First-principles data

formula	symmetry	case	method	result
NiCuAl₂(110)	Fm3̄m, No. 225	4.1 Å thick film	HSE06	DOS within ~0.2 eV of E_F 0.240 states/eV per atom
Rh3Pt	P4/mmm	-	r2SCAN+rVV10	DOS within ~0.2 eV of E_F 1.299 states/eV per atom; mean carrier speed at the Fermi energy 4.207 10⁵ m/s
Zr₂Ni₂Ag(101)	P4/mbm, No. 127	8.9 Å thick film	r2SCAN+rVV10	DOS within ~0.2 eV of E_F 0.827 states/eV per atom
PdCo₂Ge₂	P4/mbm, No. 127	-	PBEsol	DOS within ~0.2 eV of E_F 0.576 states/eV per atom; Voigt–Reuss–Hill shear modulus 72.84 GPa; Young's modulus E in the Hill approximation 194.8 GPa; stiffness matrix element C11 301.9 GPa; stiffness matrix element C12 176.4 GPa; stiffness matrix element C13 124.5 GPa
AgCu₂Al₂(100)	P4/mbm, No. 127	10.7 Å thick film	PBEsol	DOS within ~0.2 eV of E_F 0.282 states/eV per atom
TaPt₂(110)	Immm, No. 71	11.4 Å thick film	MVS	DOS within ~0.2 eV of E_F 0.476 states/eV per atom
TaSn2S4Se2	C2/m	sheet, 1 layer	HSE06+D3(BJ)	DOS within ~0.2 eV of E_F 0.151 states/eV per atom
Hf5Ru4Zn	P4/mmm	-	rMS-RPBEl	DOS within ~0.2 eV of E_F 0.171 states/eV per atom
hcp Ru	P63/mmc	(10-11) surface, 10.2 Å film	PBEsol	DOS within ~0.2 eV of E_F 1.048 states/eV per atom
Ti₅Ru(101̄0)	P6₃/mmc, No. 194	14.1 Å thick film	r2SCAN-L	DOS within ~0.2 eV of E_F 1.448 states/eV per atom
CaTaIr	P4/nmm, No. 129	-	PBEsol	DOS within ~0.2 eV of E_F 0.659 states/eV per atom
WMoAl₂(110)	P4mm, No. 99	9.1 Å thick film	HSE06	DOS within ~0.2 eV of E_F 0.318 states/eV per atom
MgScCu₂Ga₂(112̄0)	P3̄m1, No. 164	10.6 Å thick film	HSE06	DOS within ~0.2 eV of E_F 0.394 states/eV per atom
Ba₂SrPd	Immm, No. 71	-	SG4	DOS within ~0.2 eV of E_F 0.637 states/eV per atom
Pd₂B(010)	Pnnm, No. 58	12.7 Å thick film	r2SCAN+SOC	DOS within ~0.2 eV of E_F 0.295 states/eV per atom
LaHf₂Ir₂(100)	I4/mmm, No. 139	8.9 Å thick film	mTASK	DOS within ~0.2 eV of E_F 1.072 states/eV per atom